DFT results

- Si<sub>31.4</sub>Al<sub>5.2</sub>Y<sub>3.2</sub>O<sub>30.1</sub>N<sub>30.1</sub> glass: r²SCAN+rVV10 (remark: a learned potential made the glass) density 2.987 g/cm^3, Young's modulus of elasticity 148 GPa, mean number of nearest neighbours around a cation 4.15, mean bond length 1.784 Å, energy of formation -2.02 eV/atom
- glassy Fe-Co-B-Ta (24 at.% Co, 16 at.% B and 5 at.% Ta, balance Fe): DFT-r2SCAN (remark: a learned potential made the glass) density 8.459 g/cm^3, average number of nearest neighbors per atom 12.3, mean bond length 2.500 Å, energy of formation 0.0254 eV/atom
- glassy Zr-Ca (46 at.% Ca, balance Zr): DFT-r2SCAN (remark: a learned potential made the glass) density 3.508 g/cm^3, average number of nearest neighbors per atom 12.0, mean bond length 3.521 Å, energy of formation 0.223 eV/atom
- lanthanum zirconium niobium oxide glass (La<sub>0.5</sub>Zr<sub>0.26</sub>Nb<sub>0.24</sub>O<sub>1.87</sub>): r²SCAN+rVV10 (remark: a learned potential made the glass) density 5.735 g/cm^3, Young's modulus of elasticity 91.4 GPa, mean number of nearest neighbours around a cation 6.58, mean bond length 2.300 Å, energy of formation -3.54 eV/atom
- Te-As-Se-Sb glass (25 at.% As, 25 at.% Se and 15 at.% Sb, balance Te): r²SCAN+rVV10 (remark: a learned potential made the glass) density 5.261 g/cm^3, Young's modulus of elasticity 18.4 GPa, average number of nearest neighbors per atom 2.48, mean bond length 2.648 Å, energy of formation 0.00598 eV/atom
- Al<sub>17.9</sub>Si<sub>10</sub>Y<sub>10</sub>B<sub>2</sub>O<sub>51.2</sub>N<sub>9</sub> glass: r²SCAN+rVV10 (remark: a learned potential made the glass) density 3.578 g/cm^3, Young's modulus of elasticity 118 GPa, mean number of nearest neighbours around a cation 4.74, mean bond length 1.949 Å, energy of formation -2.97 eV/atom
- Al<sub>29.8</sub>Si<sub>12.8</sub>O<sub>31.6</sub>N<sub>25.8</sub> glass: r²SCAN+rVV10 (remark: a learned potential made the glass) density 3.052 g/cm^3, Young's modulus of elasticity 190 GPa, mean number of nearest neighbours around a cation 4.25, mean bond length 1.807 Å, energy of formation -2.23 eV/atom
- glassy Ni-W-Ir (38 at.% W and 12 at.% Ir, balance Ni): DFT-r2SCAN (remark: a learned potential made the glass) density 15.40 g/cm^3, average number of nearest neighbors per atom 12.2, mean bond length 2.647 Å, energy of formation 0.114 eV/atom